Calculations on the PdCuSn (001) surface in I4/mmm (6.8 Å film) with optB86b-vdW yield a work function of 4.69 eV.